DFT results

compound & symmetry & case & method & long-wave refractive index by independent particles & long-wave birefringence by independent particles & experiment \\
\hline
3R-copper gallium oxide & - & gap: HSE06, wavelength: 589, thickness: 500 & r²SCAN with independent particles and HSE06's gap, at long wavelengths & 2.13 & 0.223 & - \\
magnesium indium selenide & P2_1/m, No. 11 & gap: HSE06, wavelength: 1550, thickness: 500 & r²SCAN with independent particles and HSE06's gap, at long wavelengths & 2.51 & 0.018 & - \\
ScYS3 & Cmcm, No. 63 & gap: HSE06, wavelength: 589, thickness: 500 & PBEsol with independent particles and HSE06's gap, at long wavelengths & 2.85 & 0.085 & - \\
SnZr2O5 & P2_1/c, No. 14 & gap: G0W0, wavelength: 589, thickness: 500 & r²SCAN with independent particles and G0W0's gap, at long wavelengths & 2.26 & 0.052 & - \\
cesium hexafluoroarsenate & R-3, No. 148 & gap: HSE06, wavelength: 150, thickness: 500 & r²SCAN with independent particles and HSE06's gap, at long wavelengths & 1.43 & 0.005 & - \\
RbSbBF7 & P2_13, No. 198 & gap: HSE06, wavelength: 193, thickness: 500 & r²SCAN with independent particles and HSE06's gap, at long wavelengths & 1.46 & 0.000 & - \\
NbRbS3 & Cmc2_1, No. 36 & gap: HSE06, wavelength: 780, thickness: 500 & r²SCAN+rVV10 with independent particles and HSE06's gap, at long wavelengths & 2.71 & 0.703 & - \\
orthorhombic CaTiO3 & Pnma & gap: G0W0, wavelength: 589, thickness: 500 & r²SCAN with independent particles and G0W0's gap, at long wavelengths & 2.20 & 0.004 & refractive index 2.38 (perovskite, at 589 nm, mean index), size of the birefringence 0.017 (perovskite, at 589 nm) \\
Sr4SnTe5 & Imm2 & gap: HSE06, wavelength: 589, thickness: 500 & r²SCAN with independent particles and HSE06's gap, at long wavelengths & 2.78 & 0.283 & - \\
Ga2Ba3N4 & Pnna, No. 52 & gap: HSE06, wavelength: 589, thickness: 500 & r²SCAN with independent particles and HSE06's gap, at long wavelengths & 2.45 & 0.070 & - \\
Na3Br3Cl2O4 & C2/m, No. 12 & gap: HSE06, wavelength: 589, thickness: 500 & r²SCAN with independent particles and HSE06's gap, at long wavelengths & 1.86 & 0.587 & - \\
SnHfS3 & Pnma, No. 62 & gap: G0W0, wavelength: 589, thickness: 500 & r²SCAN with independent particles and G0W0's gap, at long wavelengths & 2.68 & 0.116 & - \\
potassium thiogallate & I-42d, No. 122 & gap: HSE06, wavelength: 1064, thickness: 500 & PBE with independent particles and HSE06's gap, at long wavelengths & 2.12 & 0.108 & - \\
BaBO3H & P2_1/c, No. 14 & gap: HSE06, wavelength: 589, thickness: 500 & r²SCAN with independent particles and HSE06's gap, at long wavelengths & 1.70 & 0.116 & - \\
Be2NaKF6 & P1, No. 1 & gap: HSE06, wavelength: 589, thickness: 500 & r²SCAN+rVV10 with independent particles and HSE06's gap, at long wavelengths & 1.32 & 0.002 & - \\
TiPdCa2O6 & P2_1/m, No. 11 & gap: HSE06, wavelength: 589, thickness: 500 & r²SCAN with independent particles and HSE06's gap, at long wavelengths & 2.66 & 0.156 & - \\